First-principles data

pseudomorphic Ir monolayer on Rh(111)
functional: r2SCAN+rVV10
remark: the program warned about an electronic state; the slab's magnetism may be an artefact; the added element's arrangement is assumed
electron work function: 5.64 eV

formation of the GeH⁺/Cl⁻ ion pair in electron collisions with free GeHCl molecules
functional: B2GP-PLYP-D3(BJ)//ωB97X-D3(BJ)
remark: not checked against measurements
thermochemical reaction threshold ΔE(0 K): 8.22 eV

alpha-Al2O3 (space group R-3c), (C_Al–N_O) defect complex, charge +1, spin 1/2, about C1 symmetry, nucleus: N with 1 C at 1.33 Å and 2 Al at 2.05 to 2.13 Å, part of the defect and with the most spin
functional: DD-PBE0 on HSE06 geometries
remark: this charge is never the stable one
isotropic ¹⁴N hfcc: 32.4 MHz
axial part b of the ¹⁴N hyperfine interaction (A∥ = a_iso + 2b): 34.3 MHz
¹⁴N NQCC: -4.27 MHz
∫(ρ↑ − ρ↓) dV over the atom's Voronoi cell: 0.657 electrons

NH2 adsorbed on the clean AlN(10-10) surface, coverage 1.08 per nm², intact
functional: ωB97M-V//r2SCAN+rVV10
remark: not checked against measurements
adsorption energy (negative if bound): -2.65 eV

aluminum-doped SiGe (F-43m) with a dopant concentration of 8.7×10²⁰ atoms/cm³ (3.7% of the germanium replaced), ordered alloy, periodic array of neutral dopants, at the undoped r2SCAN lattice, no spin-orbit coupling
functional: HSE06 on r2SCAN geometries
remark: not checked against measurements
number of valence-band holes per acceptor: 1
calculated bandgap of the undoped material: 1.100 eV

aqueous conversion of [Al(C4H3O6)(H2O)3] (octahedral, singlet, ligand bound by 1 alcohol O and 2 carboxyl O, protonated at alcohol O) to [Al(C4H4O6)(OH)(H2O)2] (octahedral, singlet, ligand bound by 1 alcohol OH and 2 carboxyl O, protonated at alcohol O and coordinated alcohol O), balanced by liquid water; ligand, in any protonation state: L-tartrate
functional: PBE0-D3(BJ)/SMD//B3LYP-D4 with no outer waters
remark: not checked against measurements
Gibbs energy change under standard-state conditions at 25 °C: 9.9 kJ mol⁻¹

amorphous In-Zn oxide (In:Zn = 5:1), O atom (bonded to 2 In and 1 Zn; 1.77 Å from the defect) at interstitial H (charge -1; as a hydroxyl; nearest metals Zn at 2.1 Å, In at 2.5 Å, In at 2.5 Å, In at 2.6 Å and In at 3.2 Å)
functional: r2SCAN
remark: not checked against measurements; a learned potential made the glass; it may ionize in a larger cell; metals trap two of the electrons, and in HSE06 such forms are almost never as stable as charge +1; without the cell's charged background, about 0.2 eV higher per unit of positive charge; with the core hole its sign may differ
initial-state O 1s core-level shift (CLS) from the mean O binding energy in the defect-free film: 0.07 eV
O 1s binding energy shift in the initial-state approximation, relative to the same atom without the defect: 0.15 eV

gas-phase dissociative electron attachment e⁻ + Y(OMe)3 → Y(OMe)2⁻ + OCH3
functional: ωB97M-V//ωB97X-D3(BJ)
remark: not checked against measurements
thermochemical reaction threshold ΔE(0 K): 3.95 eV

monoclinic P21/c ZrO2 co-doped with Y (12.5%) and W (6.25%) on the cation sublattice, stress-free, one quasi-random Zr26Y4W2O64 cell
functional: LDA
remark: not checked against measurements
shortest edge length of the pseudo-cubic unit cell: 5.106 angstrom
bpc (apc ≤ bpc ≤ cpc): 5.200 angstrom
longest edge of the pseudocubic cell: 5.239 angstrom

gas-phase ion-pair process e⁻ + In(OAc)3 → In(OAc)2⁺ + OAc⁻ + e⁻
functional: ωB97M-V//ωB97X-D3(BJ)
remark: not checked against measurements
thermochemical reaction threshold ΔE(0 K): 7.88 eV

process SiCl2I(g) + e⁻ → SiClI(g) + Cl⁺(g) + 2e⁻
functional: r2SCAN-D4//ωB97X-D3(BJ)
remark: not checked against measurements
thermochemical reaction threshold ΔE(0 K): 16.20 eV

amorphous InGaZnO4 (cooled at 3 K/ps), O atom (of a hydroxyl; neighbours Ga at 1.88 Å (which has 4 O), Zn at 2.09 Å (4 O), Zn at 2.39 Å (4 O); H at 0.974 Å; 0.97 Å from the defect) at interstitial H (charge +1; as a hydroxyl; nearest metals Zn at 2.6 Å, Ga at 2.6 Å, Zn at 2.7 Å, In at 2.8 Å and In at 3.2 Å)
functional: LAK on r2SCAN geometries
remark: such values missed their lab check; a learned potential made the glass; includes a lasting rearrangement of the glass
¹⁷O C_Q: -6.28 MHz
asymmetry parameter of the nuclear quadrupole interaction: 0.49